{"compound": "SnGeSe2", "space_group": "Pmc21", "system": "sheet, 2 layers", "method": "rev-vdW-DF2", "remark": "doubtful", "ionisation energy [eV]": 4.92}